Formula  Space group  System  Theory  Remark  Result
gaseous SH(NEtMe)  -  name: (ethylmethylamido)hydridosulfur  binary-encounter-Bethe (BEB) theory on Hartree-Fock orbitals with an ωB97M-V threshold  not checked against measurements  electron-impact ionization rate coefficient (Maxwellian electrons, kT = 2 eV) 4.2e-16 m³/s; electron-impact ionization rate coefficient (Maxwellian electrons, kT = 3 eV) 3.1e-15 m³/s; electron-impact ionization rate coefficient (Maxwellian electrons, kT = 5 eV) 1.9e-14 m³/s; electron-impact ionization rate coefficient (Maxwellian electrons, kT = 10 eV) 9.7e-14 m³/s
slab model of the orthorhombic Pca21 HfO2 (011) surface (free-standing, 8 cation layers)  -  polar c direction, ε∥ = +1.5% (biaxial), both faces bare  HSE06 on r2SCAN+rVV10 geometries  not checked against measurements; it may have no barrier to the lower form; only metastable; the k-mesh can miss a band edge  ionisation energy (polarization's positive face) 5.29 eV; ionisation energy (polarization's negative face) 7.12 eV; electron affinity (polarization's positive face) 1.61 eV; electron affinity (polarization's negative face) 3.44 eV; computed band gap (counting any surface states) 3.68 eV
NiAl (CsCl prototype) with Al replaced by Cu at the Σ5 [001](310) STGB  -  solute concentration per unit boundary area: 1.29 nm⁻²  r2SCAN + Landauer transport  this method missed its lab check on pure metals' clean boundaries; may not be converged  specific resistance added to the clean boundary's -0.028 fΩ m²; specific resistance 0.546 fΩ m²; mean electron reflection probability 35.3 %; Landauer conductance per area 0.6471 ×10¹⁵ S/m²
gas-phase reaction Te(NMe2)2 → TeH(NMe2) + MeN=CH2  -  -  PBE0-D3(BJ)  not checked against measurements  activation enthalpy at 298 K (one step) 179.6 kJ/mol; activation entropy at 298 K and 1 bar (one step) 11 J/(mol K)
wurtzite-structure Al0.75Sc0.25N with 16.7% of its cation sites occupied by Y  -  (0001) thin film under -2% biaxial strain, one quasirandom Al28Sc12Y8N48 supercell, monodomain state  r2SCAN+rVV10  this method missed its lab check  piezoelectric constant d33,f of a clamped film (along its normal) 8.83 pm/V
loss of one H atom from adsorbed AlH3Cl to the surface, forming AlH2Cl* and H*, on Al-terminated RuAl(100)  -  -  rev-vdW-DF2  this method missed its lab check  activation barrier from the adsorbed reactant 0.99 eV
low-density non-crystalline InGaZnO4 (mass density 4.75 g/cm³)  -  Zn atom (bonded to 4 O; 3.54 Å from the defect) at an O vacancy (charge 0; the missing O was bonded to 1 In and 2 Ga; nearest metals Ga at 1.5 Å, In at 1.9 Å, Ga at 2.7 Å, Zn at 3.2 Å and Zn at 3.3 Å)  r2SCAN meta-GGA  such values missed their lab check; a learned potential made the glass  quadrupole coupling C_Q of ⁶⁷Zn 46.0 MHz; field-gradient asymmetry η 0.49
the aqueous equilibrium [Cu(H2O)4]⁺ + C6H6NO6³⁻ ⇌ [Cu(C6H6NO6)(H2O)]²⁻ + 3 H2O  -  ligand, in any protonation state: nitrilotriacetate  ωB97M-V/C-PCM//B3LYP-D4 with no outer waters  the same calculation in ωB97M-V/SMD missed its lab check  log10 of the binding constant at 25 °C 22.4
gas-phase reaction Al(CH3)3 + cyclo[CH2SiH2CH2SiH2] → Al(CH2SiH2CH2SiH2CH3)(CH3)2  -  second reactant: a molecular model of a carbosilane ring of two Si; surface modeled: a low-k organosilicate  PBE0-D3(BJ)//ωB97X-D3(BJ)  not checked against measurements; the new group bends back onto the metal, which a surface may not allow  reaction enthalpy at 298 K -120.4 kJ/mol
layer of H adatoms on the (110) surface of IrAl with mixed Al-Ir termination  -  lateral cell area: 1.02 nm²  r2SCAN+rVV10//rev-vdW-DF2  not checked against measurements  mean formation energy per adsorbate (1.0 per nm², against H2(g)) -0.73 eV; mean formation energy per adsorbate (3.9 per nm², against H2(g)) -0.82 eV; mean formation energy per adsorbate (5.9 per nm², against H2(g)) -0.79 eV; mean formation energy per adsorbate (7.8 per nm², against H2(g)) -0.77 eV; mean formation energy per adsorbate (11.7 per nm², against H2(g)) -0.75 eV; mean formation energy per adsorbate (13.7 per nm², against H2(g)) -0.73 eV
wurtzite GaN  -  Ir interstitial defect (Ir_i), net magnetization 1 μB (q = 0), 0 μB (q = -1)  HISS + one-dimensional multiphonon theory with HSE06 coupling  other routes probably dominate; such values missed their lab check badly, and real capture can be far faster  direct multiphonon capture cross-section at 300 K (electron capture at charge 0) 1e-17 cm²
the product complex of the gas-phase reaction MoF6 + Si(NH2)4 → Mo(NH2)F5 + SiF(NH2)3  -  singlet; second reactant: a molecular model of an amino group; surface modeled: silicon nitride  PBE0-D3(BJ)//ωB97X-D3(BJ)  not checked against measurements  enthalpy at 298 K relative to the separated reactants -112.4 kJ/mol
4-formula-unit SrTiO3 perovskite supercell with 3 Ba substituted for Sr  -  lowest-energy config. found, stress σ = 0  r2SCAN+rVV10  not checked against measurements; a lower form of the perovskite cell exists  energy relative to 0.25 perovskite SrTiO3 + 0.75 perovskite BaTiO3 22.8 meV per formula unit
BCl3 adsorbed on bare Mo(110)  -  coverage 0.89 per nm², intact  RPA@PBEsol//r2SCAN+rVV10  not checked against measurements; at best metastable, as a reacted form is lower in r2SCAN+rVV10  adsorption energy (negative if bound) -1.91 eV
β-Si3N4  P63/m, No. 176  substitutional P impurity at the N site (P_N), on N bonded to 3 Si at 1.73 Å on average, magnetization 1 μB per cell at charge +1 and 0 μB per cell at charge 0, not the lowest-energy form at charge 0  DD-r2SCAN  one charge is never the lowest (negative U); such values missed their lab check  relaxation energy (charge +1, from the geometry of charge 0) 0.77 eV; Huang Rhys factor (charge +1, from the geometry of charge 0) 10; effective phonon energy (charge +1, along the +1/0 configuration coordinate) 66 meV; relaxation energy (charge 0, from the geometry of charge +1) 0.83 eV; Huang Rhys factor (charge 0, from the geometry of charge +1) 11; effective phonon energy (charge 0, along the +1/0 configuration coordinate) 69 meV
bare Ir(111)  -  Co atom (in C5H5Co; bonded to 5 C, and to 3 Ir of the surface) of reacted CoCp(CO)2 (split into C5H5Co (on Ir) and 2 × CO (on Ir)), coverage 0.98 per nm²  r2SCAN ΔSCF on r2SCAN+rVV10 geometries  not checked against measurements; other products may be lower; less sure for a transition metal in a compound  core-level Co 2p3/2 binding-energy shift (relative to Co bonded to 7 C in gaseous CoCp(CO)2, after adding the adsorbate-free surface's work function) -2.47 eV; initial-state part of the Co 2p3/2 shift (relative to Co bonded to 7 C in gaseous CoCp(CO)2, after adding the adsorbate-free surface's work function) 0.89 eV; final-state (screening) part of the Co 2p3/2 shift (relative to Co bonded to 7 C in gaseous CoCp(CO)2, after adding the adsorbate-free surface's work function) -3.36 eV
gas-phase ion-pair formation e⁻ + SnMe2I2 → SnMe2I⁺ + I⁻ + e⁻  -  -  r2SCAN-D4//ωB97X-D3(BJ)  not checked against measurements  thermochemical threshold energy at 0 K 6.61 eV
hexagonal BN  -  substitutional Si impurity at the B site (Si_B)  r2SCAN+rVV10  -  Bader charge of the Si atom (defect charge +1) 3.21 e; Bader charge of the Si atom (defect charge 0) 2.46 e; Bader charge of the Si atom (defect charge -1) 2.28 e
W (110), bare  -  reaction [C4H3N]H* + HfCp(NMe2)3 → [C4H3N]Hf(C5H5)(NMe2)2* + HNMe2 (HfCp(NMe2)3 = (cyclopentadienyl)tris(dimethylamido)hafnium) at a full inhibitor layer of pyrrole (bound by pyrrole → C4H4N* + ½ H2; 4.7 per nm²), cell footprint 1.48 nm², gas pressure set to 10 Pa  transition-state theory on rev-vdW-DF2//r2SCAN+rVV10  not checked against measurements; an unconfirmed saddle; with estimated vibrations  log10 of the net rate per site in s⁻¹, ignoring competing reactions (150 °C) -13.4; log10 of the net rate per site in s⁻¹, ignoring competing reactions (250 °C) -12.2; log10 of the net rate per site in s⁻¹, ignoring competing reactions (350 °C) -11.3
alpha-quartz GeO2  P3121  Hf on Ge's site, in its lowest form at each charge  HSE06 hybrid DFT  not checked against measurements  change in formation energy at a hydrostatic volume change of -1.5% (charge 0) 70 meV; change in formation energy at a hydrostatic volume change of +1.5% (charge 0) -72 meV; change in formation energy at -2% biaxial strain in the (001) plane (charge 0) 135 meV; change in formation energy at +2% biaxial strain in the (001) plane (charge 0) -146 meV; change in formation energy at -1% strain under uniaxial stress along [100] in the most favourable orientation (charge 0) -7 meV; change in formation energy at +1% strain under uniaxial stress along [100] in the most favourable orientation (charge 0) -45 meV
alpha-quartz SiO2  P3221  S on O's site next to a vacancy of O, net spin 1 μB at charge -1 and 0 μB at charge -2, in a metastable form at charge -2  HSE06 hybrid DFT  the same atoms are lower as another defect; one charge would lose its carrier to a band; such energies were too low in their lab check  vertical photoionization energy (electron release from charge -2) 2.05 eV; vertical emission energy if radiative (hole capture at charge -2) 5.77 eV
elementary step RhO(CH2CHCH2)* + * → RhO* + CH2CHCH2* on Rh(211)  -  -  r2SCAN+rVV10//rev-vdW-DF2  the same calculation in rev-vdW-DF2 missed its lab check; the slab's lower magnetic state isn't used  activation barrier from the adsorbed reactant 0.23 eV
amorphous multicomponent oxide with In, Ga and Zn cations in a mole ratio of 10:1:1  -  O atom (bonded to 4 In at 2.08 to 2.26 Å), quenched sample no. 2, free of defects  r2SCAN meta-GGA  such values missed their lab check; a learned potential made the glass  quadrupole coupling C_Q of ¹⁷O -2.86 MHz; field-gradient asymmetry η 0.52
4H-SiC  P63mc, No. 186  vacancy–O defect pair (V_Si–O_C), 4H polytype, charge 0, spin 1, on the hexagonal site of C and the quasi-cubic site of Si, about Cs symmetry, nucleus: O with 3 Si at 1.83 Å, part of the defect, 3.49 Å from the atom with the most spin  HSE06 hybrid DFT  -  principal ¹⁷O hyperfine value (smallest in size) 1.09 MHz; principal ¹⁷O hyperfine value (middle in size) 1.13 MHz; principal ¹⁷O hyperfine value (largest in size) 1.54 MHz; core-polarization part of the isotropic ¹⁷O hyperfine coupling 0.06 MHz
Si(100)-(2×1), with one H on each dimer atom  -  reaction PH2(tBu) → PH2* + tBu* (opening one of the surface's Si-Si bonds; PH2(tBu) = (tert-butyl)phosphine), 1.18 nm² cell  r2SCAN+rVV10  this method missed its lab check on barriers  activation barrier (from the adsorbed state) 2.11 eV; transition-state energy (relative to the separated reactants) 1.79 eV
the reaction Ru(dmbd)(CO)* → Ru(CO)* + dmbd* on Ru(10-11)  -  dmbd: 2,3-dimethylbutadiene  harmonic transition-state theory on optB88-vdW//rev-vdW-DF2  the same calculation in rev-vdW-DF2 missed its lab check on barriers; close to its periodic image, so may depend on the cell's size; a much lower path may exist; no saddle, and the path may rise further  log10 of the forward rate constant in s⁻¹ (200 °C) 2.9; log10 of the forward rate constant in s⁻¹ (300 °C) 4.7; log10 of the forward rate constant in s⁻¹ (400 °C) 5.9; log10 of the backward rate constant in s⁻¹ (300 °C, per site at unit coverages) 3.8
Zn-site Si with added H close to the a-Al2O3/a-InGaZn4O7 interface  -  distance from interface 1 into the amorphous InGaZn4O7: 2.6 Å  HSE06 hybrid DFT  one site in one model  net spin moment (charge state +2) 1 μB; largest Hirshfeld spin of one atom, on In (charge state +2) 0.30 μB
amorphous Ga-Zn oxide (Ga:Zn = 1:1)  -  Zn atom (bonded to 4 O; 3.71 Å from the defect) at an O vacancy holding one H (charge +1; as H on metal; the missing O was bonded to 2 Ga and 1 Zn; nearest metals Zn at 1.9 Å, Ga at 2.1 Å, Ga at 2.2 Å, Ga at 3.2 Å and Zn at 3.2 Å)  r2SCAN meta-GGA  such values missed their lab check; a learned potential made the glass  quadrupole coupling C_Q of ⁶⁷Zn 21.2 MHz; field-gradient asymmetry η 0.80
As DB with one Al, one Ga and one In back bond near the Al2O3/As-terminated In0.5Ga0.5As(001) interface  -  1.1 Å into the In0.5Ga0.5As from interface 1, the upper As-terminated (001) face of In0.5Ga0.5As against Al2O3, total charge +1, reaction: As-H + H on an anion → bare As + H2  HISS + transition-state theory with a kT/h prefactor  one path at one site in one model; the bonds that change differ from those named; not checked against measurements  log10 of the zero-point-corrected forward rate per second (at 125 °C) -1.3; log10 of the zero-point-corrected forward rate per second (at 400 °C) 4.7; log10 of the zero-point-corrected reverse rate per second (at 125 °C) 1.6; log10 of the zero-point-corrected reverse rate per second (at 400 °C) 6.5
polar orthorhombic (Pca21) ZrO2 with Sc on 6.25% of the cation sites and compensating vacancies on 1.56% of the O sites  -  zero stress, single Zr30Sc2O63 SQS, lowest-energy unconstrained switching path found, 32 f.u. reversed  HSE06 on r2SCAN+rVV10 geometries  not checked against measurements; its saddle is one of uniform reversal  switching barrier 28.7 meV per formula unit
gas-phase reaction TaF2(OH)3 → TaF(OH)3 + F  -  -  a collision-limit estimate on ωB97M-V//PBE0-D3(BJ)  not checked against measurements  log10 of an upper bound on the high-pressure rate constant in s⁻¹ (200 °C) -46.4; log10 of an upper bound on the high-pressure rate constant in s⁻¹ (300 °C) -35.0; log10 of an upper bound on the high-pressure rate constant in s⁻¹ (400 °C) -27.0
a shorted capacitor of tetragonal (P4mm) PbTiO3 (001) between SrO-ended SrRuO3(001) electrodes  -  9 cation planes thick, ending in TiO2, cubic perovskite SrRuO3 strained to fit the film, abrupt single-domain model, polarity named as it started, planes counted from the interface that the polarization points away from  r2SCAN+rVV10  not checked against measurements; the film lost most of its polarization as it relaxed  out-of-plane polar cation-anion offset in cation plane 7 0.01 Å; out-of-plane polar cation-anion offset in cation plane 8 0.00 Å; out-of-plane polar cation-anion offset in cation plane 9 -0.02 Å